Crystal & Symmetry & Case & Theory & Remark & Result \\
\hline
reaction Ru(acac)2(CO)2* + H* → Ru(acac)(CO)2* + Hacac* on Ru(0001) & - & Hacac: acetylacetone (enol), acac: acetylacetonate & harmonic transition-state theory on rev-vdW-DF2 & this method missed its lab check on barriers; a lower path, on which other bonds change too, may exist; an H atom lies under the surface at this top, so a lower path may exist; only an estimate, as no saddle converged & log10 of the forward rate constant in s⁻¹ (200 °C, per site at unit coverages) 2.4; log10 of the forward rate constant in s⁻¹ (300 °C, per site at unit coverages) 4.5; log10 of the forward rate constant in s⁻¹ (400 °C, per site at unit coverages) 6.0 \\
O vacancy in the interfacial region between Al$_{2}$O$_{3}$ and the Ga-terminated GaAs(001) substrate & - & 4.7 Å into the amorphous Al2O3 from interface 2, the lower cation-terminated (001) face of GaAs against Al2O3, at a site bonded to 4 Al & HSE06 & one site in one model; a metastable level; this method missed its lab check & transition level above valence band of GaAs (+1/0) 0.93 eV; transition level below conduction band of GaAs (+1/0) 0.32 eV; transition level above valence band of amorphous Al2O3 (+1/0) 3.67 eV; transition level below conduction band of amorphous Al2O3 (+1/0) 1.77 eV \\
a-InGaZnO (In:Ga:Zn = 2:1:1) & - & O atom (neighbours Ga at 1.82 Å (which has 4 O), In at 2.07 Å (5 O), In at 2.17 Å (5 O)), defect-free, quenched sample 5, 1 eV broadening, energy scale calibrated to ZnO's measured peak & LAK with a full core hole on r²SCAN geometries & not checked against measurements; a learned potential made the glass & peak cross-section of the O K-edge absorption (1st of 2 peaks) 1.12 Mb; peak cross-section of the O K-edge absorption (2nd of 2 peaks) 0.41 Mb \\
zinc-blende gallium arsenide & F$\bar{4}$3m & Pt interstitial, net spin 1 μB at charge +1 and 0 μB at charge 0 & DD-r²SCAN & from an extrapolated curve; such values missed their lab check & relaxation energy (charge +1, from the geometry of charge 0) 0.18 eV; Huang Rhys factor (charge +1, from the geometry of charge 0) 18 \\
O dangling bond (backed by one Si) with added H near the interface of amorphous SiO2 on monolayer MoS2 & - & 1.1 Å into the amorphous SiO2 from interface 1 & HSE06+D3(BJ) & one site in one model; includes a wider rearrangement of the stack; the defect moves or rebonds away from this site; a lower structure may be missing; this method missed its lab check & binding energy (positive if bound) relative to interstitial H 5.1 Å into the amorphous SiO2 (Fermi level at the VBM of monolayer MoS2) 2.31 eV \\
non-crystalline In-Ga oxide of metal composition In:Ga = 2:1 & - & In atom (bonded to 6 O at 2.08 to 2.31 Å), defect-free, quenched sample 5 & HSE06 on r²SCAN geometries & such values missed their lab check, which had only other elements; a learned potential made the glass & quadrupole coupling C_Q of ¹¹⁵In -271 MHz \\
wurtzite aluminum nitride & P6$_{3}$mc & Hf on the Al site paired with Sc on the Al site, in its lowest form at each charge & r2SCAN & not checked against measurements & relaxation volume (charge -1, Fermi level at the valence band top) 17.0 Å³; relaxation volume (charge -1, Fermi level at the conduction band bottom) 10.3 Å³; slope of the formation energy with tensile biaxial strain in the (001) plane (charge -1, Fermi level at the valence band top) -580 meV/%; slope of the formation energy with tensile strain under uniaxial stress along [100] (charge -1, Fermi level at the valence band top, minimum over orientations) -209 meV/%; slope of the formation energy with tensile strain under uniaxial stress along [100] (charge -1, Fermi level at the valence band top, maximum over orientations) -206 meV/% \\
non-crystalline Ga-Zn oxide of metal composition Ga:Zn = 5:1 & - & O atom (bonded to 2 Ga and 1 Zn; 3.08 Å from the defect) at an O vacancy holding one H (charge +1; as H on metal; the missing O was bonded to 3 Ga; nearest metals Ga at 1.7 Å, Ga at 2.3 Å, Ga at 2.5 Å, Ga at 2.9 Å and Ga at 3.3 Å) & HSE06 on r²SCAN geometries & such values missed their lab check; a learned potential made the glass & quadrupole coupling C_Q of ¹⁷O 6.20 MHz \\